r²SCAN gives a Ti$_{0.9}$Y$_{0.1}$O$_{1.95}$/Si stack (remark: a learned potential made the glass; this method failed its lab check) a gate insulator density ρ$_{ins}$ of 3.487 g/cm3 and a relative permittivity of the insulating film at optical frequencies of 4.427.
r²SCAN gives tetragonal Ca$_2$Ge$_4$IrZn$_3$ in P-4m2, tetragonal an iridium electric field gradient (V$_{zz}$) of -10.0 ×10²¹ V/m² and a quadrupole asymmetry parameter for iridium of 0.00.
r²SCAN+U predicts that tetragonal IrMnO$_6$Sr$_2$ in I4/m, tetragonal has a total DOS at the Fermi energy calculated with SOC of 0.49 per eV per atom.
r²SCAN+SOC predicts that hexagonal Co$_3$Ge in P6$_3$/mmc, hexagonal has a magneto-crystalline anisotropy energy density K$_{MCA}$ of -3.23 MJ/m³ and a MAE of -0.30 meV per magnetic atom.
HSE06 gives trigonal Ba$_3$HfO$_9$Rh$_2$ in P-3m1, trigonal a computed band gap of 0.96 eV.
r²SCAN+rVV10 gives the tetragonal BaTiO$_3$ (110)/rhombohedral Sb$_2$TeSe$_2$ (0001) interface an interface dipole Δ of -0.09 eV.
GW (G0W0 from r²SCAN) predicts that AgZnGaSe3 in Cm has a computed band gap of 1.43 eV.
HSE06+SOC gives trigonal C$_2$Na$_2$Pd in P-3m1, trigonal a Seebeck coefficient along a at zero doping and T = 900 K of -545 μV/K and a thermopower S (undoped, c direction, 900 K) of -561 μV/K.
r²SCAN predicts that a random alloy of Zn$_x$Cu$_{1-x}$WO$_4$ (x = 0.125) in P2/c, monoclinic (remark: The cell didn't keep the structure that is given, since it was strained by 7%, so its values are those of a distorted form) has a mixing energy of 2.3 meV atom⁻¹, an interaction parameter of mixing Ω$_{mix}$ of 0.128 eV per shared site, a net spin magnetic moment per atom of 0.00 Bohr magnetons per atom and an excess volume relative to Vegard's law of 0.8 %.
r²SCAN predicts that tetragonal Cr$_2$PdV$_3$ in P4/mmm, tetragonal has a spin wave stiffness parameter D$_{sw}$ of 4330 meV Å² and an exchange constant A of 23 pJ/m.
r²SCAN gives orthorhombic Au$_2$ScSi in Cmcm, orthorhombic a gold electric field gradient (V$_{zz}$) of 8.43 ×10²¹ V/m² and a quadrupole asymmetry parameter for gold of 0.81.
MS2 gives A15 Nb$_3$Sn a net magnetic moment μ of 0.00 Bohr magnetons per atom.